Formula  Space group  System  Theory  Remark  Result
InRh2Zn  No. 123  -  optB88-vdW  -  mean density of states in a window of roughly ±0.2 eV centred on EF 0.345 states/eV per atom; mean Fermi velocity ⟨vF⟩ 5.759 10⁵ m/s
NiAlGe  P4/nmm  -  DFT (PBEsol)  -  mean density of states in a window of roughly ±0.2 eV centred on EF 0.349 states/eV per atom; Voigt–Reuss–Hill shear modulus 61.19 GPa; Hill Young's modulus EH 158.3 GPa; c11 203.0 GPa; c12 69.29 GPa; c13 84.89 GPa
In2SeTe  No. 8  -  MACE-MPA-0+D3(BJ) (machine-learned potential)  doubtful: it relaxed to a cell whose proportions differ from the given one's by over 8%  lowest zone-centre optic mode frequency (negative when imaginary) 54.37 cm⁻¹
Al3InP4  No. 25  -  HISS  -  calculated minimum direct band gap 2.500 eV
Br2Cl4Cs2Mn  No. 139  -  DFT (PBEsol)  -  E_f -1.48 eV per atom
CMoW  No. 164  -  r2SCAN meta-GGA  -  electron-phonon resistivity at 300 K 20.0 μΩ-cm
F5K2NaOTi  No. 107  -  r2SCAN+D3(BJ)  -  calculated Eg 4.62 eV
AgCo8Pd  No. 12  -  HSE06 hybrid DFT  doubtful: the cell isn't fully relaxed  net magnetization 1.68 μB/atom
BiO8Sb3  No. 5  under biaxial strain of +1% in the (001) plane  DFT (PBEsol)  -  lowest zone-centre optic mode frequency (negative when imaginary) 55.41 cm⁻¹; average high-frequency dielectric constant 5.587; orientationally averaged refractive index in the long-wavelength limit 2.364
Ir7Ti  No. 225  -  DFT (PBEsol)  -  bulk elastic modulus 358 GPa
CaH4KRb  No. 107  applied [001]–[100] shear of +3.6%  r2SCAN meta-GGA  -  lowest zone-centre optic mode frequency (negative when imaginary) 66.83 cm⁻¹; average high-frequency dielectric constant 2.763; orientationally averaged refractive index in the long-wavelength limit 1.662
Be2Se3Zn  No. 9  under biaxial strain of +1.2% in the (001) plane  r2SCAN meta-GGA  -  atomic volume 19.2 Å³/atom
Ag2CdS4Si  No. 31  under biaxial strain of -1.2% in the (010) plane  r2SCAN meta-GGA  -  static dielectric constant 8.7
Ba4BrI4P  No. 12  under biaxial strain of +1.6% in the (100) plane  r2SCAN+D3(BJ)-ATM+SOC  -  calculated minimum direct band gap 2.031 eV
titanite-type CaO5Si2  -  -  DFT (PBEsol)  -  average high-frequency dielectric constant 3.324; orientationally averaged refractive index in the long-wavelength limit 1.823
NiO6SrTe  No. 149  -  MGGAC  -  calculated minimum direct band gap 2.009 eV
LaO3Y  No. 164  P = 2.5 GPa  r2SCAN meta-GGA  -  relative change in volume ΔV/V0 -1.846 %
TiV5  No. 12  -  r2SCAN meta-GGA  without LO-TO splitting  highest optical phonon frequency at Γ 253 cm⁻¹
SnSrTe4Tl2  No. 121  -  HSE12s  -  atomic volume 35.5 Å³/atom
AlGaNP  No. 1  -  r2SCAN+D3(BJ)  -  highest Γ-point phonon frequency of the simulation cell 681.9 cm⁻¹; ΔH_mix relative to Al2NP (R3m) and Ga2NP (R3m) -21.19 meV/atom
stannite Cu2HgSiTe4  -  -  DFT-LDA  -  atomic volume 27.0 Å³/atom
AlBiCa2O6  No. 146  -  DFT (PBEsol)  doubtful  hole effective mass mh* harmonically averaged over directions 3.090 m_0
K2LiSb  No. 216  -  MVS  -  hole effective mass mh* harmonically averaged over directions 0.567 m_0
AlAs2B3P2  No. 156  -  r2SCAN meta-GGA  -  calculated Eg 0.00 eV